TaNi14Sn in P4/mmm was studied in r2SCAN meta-GGA, where its field gradient Vzz (Ta) equals -9.49 ×10²¹ V/m², its field gradient's asymmetry (Ta) equals 0.00, its quadrupole coupling size (Ta) equals 727 MHz, its highest NQR line (Ta) equals 156 MHz, its field gradient Vzz (Sn) equals 1.04 ×10²¹ V/m² and its field gradient's asymmetry (Sn) equals 0.00.

CoPuBC in P4/nmm was studied in r2SCAN meta-GGA, where its nearest neighbours (B–C) equals 1.58 Å, its nearest neighbours (Co–B) equals 2.06 Å and its nearest neighbours (Pu–C) equals 2.38 Å.

Within r2SCAN+rVV10 shifted to the HSE06 gap, KCdScCl6 in P-31c is found to have a refractive index at long wavelengths of 1.72, an electronic permittivity of 2.95, a refractive index at 589 nm of 1.75, a birefringence at long wavelengths of 0.023, a birefringence at 589 nm of 0.026 and a Abbe number of 34.

SnTl2As2Se6 in P-3 was studied in r2SCAN+rVV10, where its electrons per atom (filled shells, Tl 6s) equals 1.9, its band centre from the valence band top (filled shells, Tl 6s) equals -4.33 eV, its electrons per atom (filled shells, Tl 6p) equals 1.0, its electrons per atom (filled shells, Sn 5s) equals 1.3, its band centre from the valence band top (filled shells, Sn 5s) equals -7.78 eV and its electrons per atom (filled shells, Sn 5p) equals 2.1.

Within r2SCAN meta-GGA, CoMn4Hf5 in P4/mmm is found to have a mean Bader charge (Hf) of 1.07 e, a mean Bader charge (Mn) of -1.01 e and a mean Bader charge (Co) of -1.32 e.

When NbS2 (phase not stated) is measured, the cohesive energy is 5.68 eV per atom and the density is 4.4 g/cm³. Within r2SCAN+rVV10, niobium disulfide in P-6m2 is found to have an energy above hull of 28 meV/atom, a cohesive energy of 5.51 eV/atom and a density of 4.04 g/cm³.

Mo2CrTlO8 in P-3m1 was studied in r2SCAN+U shifted to the HSE06 gap, where its refractive index at long wavelengths equals 2.00, its electronic permittivity equals 4.00, its refractive index at 589 nm equals 2.06, its birefringence at long wavelengths equals 0.001, its birefringence at 589 nm equals 0.010 and its Abbe number equals 24.

Li2SrPaF8 in I-4 was studied in r2SCAN meta-GGA, where its nearest neighbours (Li–F) equals 1.89 Å, its nearest neighbours (Pa–F) equals 2.28 Å and its nearest neighbours (Sr–F) equals 2.46 Å.

Within r2SCAN meta-GGA, Mg4Y3 in I4/mmm is found to have an interband ε2 (3 eV) of 9.8 and an interband ε2 (5 eV) of 3.2.

Within r2SCAN+rVV10, ThAu2K2Se4 in C2/m is found to have an energy above hull of 62 meV/atom, a cohesive energy of 4.15 eV/atom, a density of 7.06 g/cm³ and a formation energy with spin-orbit coupling of -1.187 eV/atom.

AuNb4B2S in P-6m2 was studied in r2SCAN meta-GGA, where its plasma frequency equals 3.85 eV, its rms Fermi velocity equals 4.30 ×10⁵ m/s, its resistivity times mean free path equals 15.9 ×10⁻¹⁶ Ω m², its lowest plasma frequency equals 3.40 eV, its highest plasma frequency equals 4.06 eV and its resistivity times mean free path along best axis equals 14.3 ×10⁻¹⁶ Ω m².

SnTiNa2Cl8 in P2/m was studied in r2SCAN+rVV10 shifted to the HSE06 gap, where its refractive index at 589 nm (along b) equals 0.33, its refractive index at 589 nm (at 38° from a) equals 1.99 and its refractive index at 589 nm (at 39° from c) equals 2.12.